Calculated properties

1. rutile titanium dioxide (space group P4₂/mnm, No. 136), Mg substituting for Ti paired with a vacancy on the O sublattice (Mg_Ti–V_O), charge +1, spin 1/2, about C1 symmetry, nucleus: Ti with 5 O at 1.75 to 1.99 Å, 1.99 Å from the atom with the most spin: HSE06 (remark: this charge is never the stable one) smallest-magnitude principal value of the ⁴⁷Ti hyperfine tensor 4.60 MHz, principal titanium-47 hyperfine parameter of intermediate magnitude 5.09 MHz, principal titanium-47 hyperfine parameter of greatest magnitude 5.27 MHz, core contribution to A_iso(⁴⁷Ti) -1.57 MHz